First-principles data

HSE06 on r2SCAN geometries gives a Ga atom (bonded to 5 O at 1.87 to 2.09 Å) in amorphous In-Ga oxide (In:Ga = 1:2) (defect-free, quenched sample 5) (remark: such values missed their lab check; a learned potential made the glass) a ⁷¹Ga quadrupolar coupling constant C_Q of 15.3 MHz.

HSE06 on r2SCAN geometries predicts that a Ga atom (bonded to 5 O; 3.88 Å from the defect) at interstitial H (charge -1; as H on metal; nearest metals Ga at 1.7 Å, Zn at 1.8 Å, Ga at 2.8 Å, Ga at 3.0 Å and Ga at 3.1 Å) in amorphous In-Ga-Zn-O (In:Ga:Zn = 1:4:1) (remark: such values missed their lab check; a learned potential made the glass; usually not the lowest form at this charge) has a ⁷¹Ga quadrupolar coupling constant C_Q of -18.4 MHz.

r2SCAN predicts that a Ga atom (with a share of the trapped electrons; neighbours O at 1.83, 1.87 and 1.97 Å; nearest metal Ga at 2.52 Å; 1.8 Å from the defect) at an O vacancy (charge 0; the missing O was bonded to 3 Ga; nearest metals Ga at 1.4 Å, Ga at 1.8 Å, Ga at 2.2 Å, Ga at 2.8 Å and Ga at 3.0 Å) in amorphous Ga2O3 (remark: such values missed their lab check; a learned potential made the glass; the sign means little, as η is near 1) has a ⁷¹Ga quadrupolar coupling constant C_Q of -22.2 MHz and an electric field gradient asymmetry parameter of 0.90.

LAK on r2SCAN geometries gives a Ga atom (bonded to 5 O; 3.09 Å from the defect) at interstitial H (charge -1; as a hydroxyl; nearest metals Ga at 2.3 Å, Ga at 2.5 Å, Ga at 2.6 Å, Ga at 2.7 Å and Ga at 2.9 Å) in non-crystalline In-Ga oxide of metal composition In:Ga = 1:5 (remark: such values missed their lab check; a learned potential made the glass; metals trap two of the electrons, and in HSE06 such forms are almost never as stable as charge +1; includes a lasting rearrangement of the glass) a ⁷¹Ga quadrupolar coupling constant C_Q of -18.8 MHz.